First-principles data

compound, symmetry, case, functional, remark, result
HfMgN2, No. 141, -, "strained cells' levels (r²SCAN, without spin-orbit coupling)", -, hole deformation potential Ξ_h 2.6 eV
Nb5Se8Sn, No. 12, -, r2SCAN meta-GGA, -, calculated density 6.87 g/cc; energy above the convex hull of competing phases 115 meV per atom; cohesive energy per atom 4.83 eV per atom; total DOS at the Fermi energy 0.37 per eV per atom
SnTe4Tl2Zn, No. 121, -, r²SCAN+rVV10, -, bulk modulus B_0 28 GPa
Re5SnTi6, No. 71, -, r2SCAN meta-GGA, -, enthalpy of formation -0.44 eV per atom
O3TmY, No. 5, -, r2SCAN meta-GGA, 4f moments left out, net magnetic moment μ 0.00 μB per atom
Ca2Cu12Zn5, No. 166, -, r2SCAN meta-GGA, -, middle principal plasma frequency normalised by the highest 0.93; flat-surface absorptance averaged over the solar spectrum 20 %; luminous transmittance in daylight (10 nm film) 36.4 %; −ε_1/ε_2 at 555 nm 1.33; reflectance at 555 nm 72 %; ΔR between polarizations at 555 nm 0 points
Na2Nb4O11, No. 161, -, r²SCANh, -, enthalpy of formation -2.82 eV per atom
GaLiSe2, No. 33, temperature: 300, GGA-PBEsol, -, "lattice thermal conductivity along the most conductive direction at 300 K from the Boltzmann transport equation with PBEsol 5.69 W/m-K; average κ_L at 300 K without isotope scattering (PBEsol, phonon BTE) 5.32 W/m-K; proportion of heat-carrying phonon scattering caused by 4-phonon interactions at 300 K (Peierls-Boltzmann equation, DFT-PBEsol) 15.7 %; PBEsol BTE phonon MFP at 50% thermal conductivity accumulation at 300 K 92.3 nm; κ_L along a at 300 K (PBEsol, phonon BTE) 4.96 W/m-K; κ_L along b at 300 K (BTE, PBEsol) 4.94 W/m-K"
TaTc2Ti, No. 225, -, r2SCAN meta-GGA, -, calculated density 11.47 g/cc; energy above the convex hull of competing phases -15 meV per atom; cohesive energy per atom 6.88 eV per atom; total DOS at the Fermi energy 0.74 per eV per atom
half-Heusler MnPtSn, -, -, r2SCAN meta-GGA, -, calculated density 10.25 g/cc; energy above the convex hull of competing phases -17 meV per atom; cohesive energy per atom 4.61 eV per atom; total DOS at the Fermi energy 0.56 per eV per atom
Sc4Sb3Se, Cmmm, -, "the Boltzmann equation for a metal (r²SCAN, scaled by Ziman's formula, with PBEsol's spin-orbit correction)", -, "electrical resistivity due to phonon scattering at 77 K in the Ziman approximation, using r2SCAN with any correction for spin-orbit interaction 3.07 μΩ cm"
MnS4Zn3, No. 156, -, derived from displacements and Berry phases for the dielectric response (r²SCAN), -, average frequency ω_avg of the polar lattice vibrations 274 cm⁻¹
CaCo2Ga3, No. 63, -, r²SCAN+DMFT at 600 K with a fixed double counting, with mostly assumed scattering, "κ_el (DMFT, PM phase, T = 600 K) 18.2 W/m-K"
F16Mn7, No. 148, (11-23) slab, r2SCAN meta-GGA, -, surface energy σ 0.41 J/m²
BiFSe2Sr, No. 129, -, optB86b-vdW, -, enthalpy of formation -1.84 eV per atom
LiNbO3-type O3SnZn, No. 161, -, Boltzmann equation in r²SCAN, -, "fractional contribution of intermode tunnelling to κ_ph at T = 300 K from the phonon Boltzmann equation in r2SCAN 5.13 %; ratio of largest to smallest principal lattice thermal conductivity at 300 K from the phonon Boltzmann equation at the r²SCAN level 1.15; κ_lat along the lowest-conductivity axis (T = 300 K, BTE, r²SCAN) 7.63 W/m-K; average relative linewidth ⟨Γ/ω⟩ at 300 K from the r2SCAN phonon Boltzmann equation 2.31 %; orientation-averaged phonon thermal conductivity at 300 K from r²SCAN Boltzmann transport calculations 8.00 W/m-K; average lattice thermal conductivity at 300 K for a grain size of 20 nm (r2SCAN) 3.18 W/m-K"